- Be7ZnSi8As4P12 (P1, no. 1): HSE theoretical Eg (with SOC) 1.62 eV, crystallographic density Dx 3.05 g/cm³, energy above the convex hull of competing phases 16 meV per atom
- Zr5PdSb3 (P63/mcm, no. 193): r²SCAN heat of formation -0.83 eV per atom
- RbAlS3 (Cc, no. 9): a fit to the RPA's screening (on r2SCAN's bands) inverse screening length 1.19 Å⁻¹
- PdB2O4 (I-42d, no. 122): a search for hops corrected in HSE06 (with a learned potential, which alone relaxed some or all structures) (remark: here with no correction for the supercell's size) activation energy for oxygen migration by the vacancy mechanism along the most favourable path, calculated with HSE06 1.69 eV
- C6O2F4 (P21/c, no. 14): HSE theoretical band gap Eg 2.73 eV
- CdIn4P4Se (R3m), (11-26) surface: r²SCAN surface energy 0.75 J m⁻²
- ScInN2 (Pmc21, no. 26): r²SCAN crystallographic density Dx 5.22 g/cm³, energy above the convex hull of competing phases 149 meV per atom, cohesion energy 4.99 eV per atom
- (001) Ca3Ni3Ga8 surface (Immm, no. 71), nonmagnetic calculation: r²SCAN work function 3.46 eV